Computed values

Calculations on KNaEuNbO5 (P4/nmm, no. 129) with r²SCAN yield a pressure derivative of the band gap of 12.5 meV/GPa, a calculated band gap volume deformation potential of -1.02 eV, a calculated dE_g^dir/d ln V of -0.86 eV, a fractional change in magnetic moment per fractional change in volume of 0.08 and a bulk modulus under hydrostatic loading of 81.2 GPa.
With r²SCAN, we obtain for Cs3Re4O4(PO4)3 (P-43m, no. 215) a pressure derivative of the band gap of -10.9 meV/GPa, a calculated band gap volume deformation potential of 0.72 eV, a calculated dE_g^dir/d ln V of 0.56 eV, a fractional change in magnetic moment per fractional change in volume of 0.04 and a bulk modulus under hydrostatic loading of 65.8 GPa.
Calculations on ScVO2(SeO3)2 (P21/c, no. 14) with r²SCAN yield a pressure derivative of the band gap of -41.2 meV/GPa, a calculated band gap volume deformation potential of 1.57 eV, a calculated dE_g^dir/d ln V of 1.53 eV and a bulk modulus under hydrostatic loading of 38.2 GPa.
With r2SCAN+rVV10, we obtain for C32H20N4 (P-1, no. 2) a pressure derivative of the band gap of -207 meV/GPa, a calculated band gap volume deformation potential of 2.25 eV, a calculated dE_g^dir/d ln V of 1.37 eV and a bulk modulus under hydrostatic loading of 10.9 GPa.
With r2SCAN+rVV10, we obtain for CaY2Se2S2 (P2/m) a pressure derivative of the band gap of -33.2 meV/GPa, a calculated band gap volume deformation potential of 1.64 eV, a calculated dE_g^dir/d ln V of 1.78 eV and a bulk modulus under hydrostatic loading of 49.4 GPa.
Calculations on GaVMo3S8 (R3m, no. 160) with r²SCAN yield a pressure derivative of the band gap of 3.8 meV/GPa, a calculated band gap volume deformation potential of -0.35 eV, a calculated dE_g^dir/d ln V of -0.35 eV, a fractional change in magnetic moment per fractional change in volume of 0.76 and a bulk modulus under hydrostatic loading of 92.7 GPa.
With r2SCAN+rVV10, we obtain for C12H8N4Nd2O14 (C2/c) (remark: 4f levels left out) a pressure derivative of the band gap of -138 meV/GPa, a calculated band gap volume deformation potential of 3.36 eV, a calculated dE_g^dir/d ln V of 3.36 eV and a bulk modulus under hydrostatic loading of 24.3 GPa.
With r²SCAN, we obtain for cobalt monogermanide (CoGe) (Pnma, no. 62) a pressure derivative of the band gap of -11.6 meV/GPa, a calculated band gap volume deformation potential of 1.69 eV, a calculated dE_g^dir/d ln V of 1.68 eV, a fractional change in magnetic moment per fractional change in volume of 2.33 and a bulk modulus under hydrostatic loading of 146 GPa.